Simulation summary

crystal & space group & system & method & remark & result \\
\hline
orthorhombic CuMg$_{4}$Se$_{5}$ & Immm, #71 & - & DFT (LDA) & doubtful: it includes the strain energy of another functional's geometry & formation enthalpy -0.98 eV per atom \\
tetragonal GeRhZr$_{4}$ & I422, #97 & (100) surface plane, 9.8 Å thick film & SevenNet-0 (machine-learned potential) & - & specific surface energy 1.94 J/m² \\
IrCu8 & I4/mmm & (110) surface, 10.8 Å film & DFT-HSE06 & - & theoretical electronic band gap 0.00 eV \\
B4PAsSb2 & R3m & (11-20) surface, 5.2 Å film & HISS & - & theoretical electronic band gap 0.00 eV \\
tetragonal GeNbSc & P4/nmm, #129 & (001) surface plane, 7.4 Å thick film & DFT-PBEsol & - & WF 2.60 eV \\
tetragonal Au$_{3}$La$_{2}$RhZn$_{4}$ & P$\bar{4}$m2, #115 & $\mathrm{V_{Au}}^{0}$ (4-fold site), 30-atom supercell & DFT-PBEsol & - & DOS near E$_{F}$ (about ±0.4 eV) 0.598 states/eV per atom \\
hexagonal BCNa & P$\bar{6}$m2, #187 & - & DFT-HSE06 & - & theoretical electronic band gap 0.95 eV \\
V5Ga3 & I-4m2 & (100) surface, 5.5 Å film & DFT-r2SCAN & - & WF 4.54 eV \\
MgAg2Zn & Fm-3m & Pb substituting for Mg, 1 in 8 & HSE12 & - & DOS near E$_{F}$ (about ±0.4 eV) 0.205 states/eV per atom \\
orthorhombic Bi$_{2}$F$_{2}$OS & Pmc2$_{1}$, #26 & - & DFT-PBEsol & - & lattice parameter a 3.757 Å; lattice parameter b 7.688 Å; c lattice constant 7.072 Å; crystal density 8.195 g/cc; mean distance to the closest neighbouring atom 2.379 Å; separation of the closest pair of atoms 2.213 Å \\
monoclinic Ti$_{4}$Zr & C2/m, #12 & - & TM & - & DOS near E$_{F}$ (about ±0.4 eV) 1.548 states/eV per atom \\
rhombohedral Sc$_{7}$Se$_{13}$TeY$_{7}$ & R3, #146 & - & DFT-HSE06 & - & DOS near E$_{F}$ (about ±0.4 eV) 0.466 states/eV per atom \\
SrAgBiSe3 & P21/m & (010) surface, 10.4 Å film & DFT (LDA) & doubtful: it includes the strain energy of another functional's geometry & specific surface energy 0.61 J/m² \\
trigonal N$_{3}$Nb$_{2}$Ta & P$\bar{3}$m1, #164 & $\mathrm{V_{N}}^{0}$ (site 1 of 4), 48-atom supercell & DFT-r2SCAN & - & average outward relaxation of the first-neighbor shell around the defect -0.016 Å; largest host-atom relaxation distance 0.040 Å \\
trigonal PtSeTe & P3m1, #156 & $\mathrm{Fe_{Pt}}$ (site 2 of 4), 25% Fe substitution & LDA (VWN) & - & DOS near E$_{F}$ (about ±0.4 eV) 0.609 states/eV per atom; spin polarization near E$_{F}$ -22.55 %; cell spin magnetic moment 2.428 μ_B; largest on-site spin moment 2.365 μ_B \\
SiS & - & sheet & DFT-PBEsol & - & CBM depth below vacuum 4.79 eV \\
BiF$_{6}$Fr$_{2}$ & - & slab cut parallel to the (10$\bar{1}$1) plane, ~8 Å thick, indexed on the ordered crystal's axes & DFT-PBEsol & - & WF 6.14 eV \\
trigonal C$_{3}$Ta$_{4}$V$_{2}$ & P3m1, #156 & $\mathrm{Hf_{Ta}}$ (site 3 of 4), 1/16 substitution & DFT-PBEsol & - & DOS near E$_{F}$ (about ±0.4 eV) 0.487 states/eV per atom \\
CaGa$_{2}$Sr & - & slab cut parallel to the (010) plane, ca. 8 Å thick, in the ordered crystal's own setting, outermost Ca sites occupied by Cd & DFT-HSE06 & - & theoretical electronic band gap 0.00 eV \\
tetragonal Ag$_{4}$Pd$_{5}$Pt & P4/mmm, #123 & (110) surface plane, 3.9 Å thick film & MACE-MPA-0 (machine-learned potential) & - & specific surface energy 1.22 J/m² \\
Rh2AgGa2 & P4/mbm & neutral Rh-on-Ag antisite, 30-atom cell & r2SCAN+SOC & - & DOS near E$_{F}$ (about ±0.4 eV) 0.422 states/eV per atom \\
monoclinic CoCu$_{2}$IrS$_{4}$ & Pm, #6 & - & SevenNet-0 (machine-learned potential) & - & formation enthalpy -0.26 eV per atom \\
KP$_2$BiS$_6$ & P2$_1$, No. 4 & neutral V$_{Bi}$ defect, 40-atom supercell, referenced to the pure elements & DFT-PBEsol & - & energy of formation 3.77 eV \\
orthorhombic AuCaGa$_{2}$Zn & Imm2, #44 & $\mathrm{V_{Ga}}^{0}$ (5-fold site), 25-atom supercell & DFT-r2SCAN & - & DOS near E$_{F}$ (about ±0.4 eV) 0.384 states/eV per atom \\
monoclinic CNSc$_{4}$Se$_{2}$ & P2/m, #10 & $\mathrm{V_{Sc}}^{0}$ (next to 2 C and 1 N), 32-atom supercell, elemental reference states & DFT-r2SCAN & - & energy of formation 4.10 eV \\
monoclinic MoNbS$_{2}$Se$_{2}$ & Cm, #8 & 2D form, 1 ML & TM & doubtful & WF 5.57 eV \\
orthorhombic AgCo$_{2}$F$_{8}$Ni & Cmmm, #65 & (100) surface plane, 9.9 Å thick film & HSEsol & not the ground state & magnetic moment per atom 0.75 Bohr magnetons per atom \\
trigonal Hf$_{2}$S$_{4}$Se$_{2}$Sn & P3m1, #156 & $\mathrm{As_{S}}$ (site 4 of 4), 1/16 substitution & DFT-PBEsol & doubtful: the moment doesn't fit the electron count, so bands are partly filled on this k-mesh & cell spin magnetic moment 0.750 μ_B; largest on-site spin moment 0.297 μ_B \\
In$_{2}$La$_{6}$Sb & - & slab cut parallel to the (10$\bar{1}$0) plane, ca. 8 Å thick, in the ordered crystal's own setting, outermost In sites occupied by Ga & PBEsol+SOC & doubtful & DOS near E$_{F}$ (about ±0.2 eV) 1.519 states/eV per atom \\
orthorhombic Al$_{4}$FeLa & Pmma, #51 & - & AM05 & - & DOS near E$_{F}$ (about ±0.4 eV) 0.608 states/eV per atom \\
CrIr2Zn & P4/mmm & (110) surface, 7.7 Å film & DFT-r2SCAN & - & WF 5.02 eV \\
orthorhombic In$_{2}$Pt$_{5}$Rh & Pbam, #55 & $\mathrm{Ir_{Rh}}$, 1/4 substitution & DFT-PBEsol & - & DOS near E$_{F}$ (about ±0.4 eV) 0.768 states/eV per atom \\